crystal  symmetry  case  functional  remark  result
nickel monoaluminide  Pm-3m  Ag at the Ni position  DFT-r2SCAN  not checked against measurements  Ag impurity formation energy, referenced to bulk Ag and bulk Ni 1.83 eV
cobalt aluminide  Pm-3m  one S atom captured by the Co monovacancy, S coordination: 8 Al + 6 Co, vacancy E_f included, S ref.: H₂S with H₂ evolved, Co ref.: pure element  RPBE on rescaled r2SCAN geometries  not checked against measurements; run without spin, though r2SCAN would give the crystal moments  dissolution energy neglecting zero-point vibrations 3.36 eV; zero-point-corrected dissolution energy (zero-point term from r²SCAN) 3.26 eV
extra zinc atom in phosphosilicate glass with a 1:8 P-to-Si ratio  -  charge state +1, EF at midgap, averaged over the lowest-energy site of each cell  DD-PBE0 on r2SCAN geometries  not checked against measurements; the glass is a bond-switching model  solution energy relative to a free Zn atom -0.39 eV
TiAlN₂  I4₁/amd  O in an interstitial position, most stable site, O takes a site of N and pushes that atom out, O next to 2 Al and 3 Ti and 1 N, host N displaced off the lattice sites, O taken from O2 gas  DFT-r2SCAN  not checked against measurements  dissolution energy neglecting zero-point vibrations 0.53 eV; ZPE-corrected solution energy 0.57 eV
tantalum hemicarbide  P-3m1  Ni in an interstitial position  DFT-r2SCAN  not checked against measurements  dissolution energy of Ni, referenced to bulk Ni 3.65 eV
tin interstitial in amorphous SiO₂  -  charge state 0, ground-state site in each structural model, averaged over models  PBEsol on r2SCAN geometries  not checked against measurements; a learned potential made the glass  E_sol (ref. bulk Sn) 2.55 eV; solution energy relative to a free Sn atom -1.02 eV
dititanium nitride  P4₂/mnm  Ag at the Ti position  RPBE on r2SCAN geometries  not checked against measurements  Ag impurity formation energy, referenced to bulk Ag and bulk Ti 3.98 eV
F-doped silicon oxide (SiOF) with 7 at.% F (amorphous Si₃₆F₈O₆₈ model)  -  one NH3 molecule, min.-energy site, 1 cell, d(center–nearest atom) = 2.32 Å in pristine glass, min. contact d(H···F) = 2.00 Å  rev-vdW-DF2 on r2SCAN+rVV10 geometries  not checked against measurements; the glass is a bond-switching model  dissolution energy (referenced to the free gas, negative if favorable) -0.53 eV
carbon-doped oxide (SiCOH) with one CH3 for every three Si (amorphous Si₃₀C₁₀O₅₅H₃₀ model)  -  one HF molecule, min.-energy site, 1 cell, d(center–nearest atom) = 2.27 Å in pristine glass, min. contact d(H···O) = 1.67 Å  r2SCAN+rVV10  not checked against measurements; the glass is a bond-switching model  dissolution energy (referenced to the free gas, negative if favorable) -0.53 eV; change in zero-point energy on dissolution 0.08 eV
Ti₂AlC  P6₃/mmc  Cu at the Al position  DFT-r2SCAN  not checked against measurements  Cu impurity formation energy, referenced to bulk Cu and bulk Al 1.52 eV
non-crystalline SiO₂ with 1 mol of OH per 6 mol of Si (simulation cell Si₃₆O₇₅H₆)  -  one CH4 molecule, guest in the most stable position of one cell, its centre 3.34 Å from the nearest atom of the empty glass, nearest guest–host pair H–H at 2.57 Å  r2SCAN on r2SCAN+rVV10 geometries  not checked against measurements; the glass is a bond-switching model  dissolution energy (referenced to the free gas, negative if favorable) -0.12 eV
lithium interstitial in amorphous W₂N  -  largest-void insertion with ionic relaxation, mean of the per-site values  PBEsol on r2SCAN geometries  not checked against measurements; a learned potential made the glass; the glass settled further at some sites  E_sol (ref. bulk Li) -0.95 eV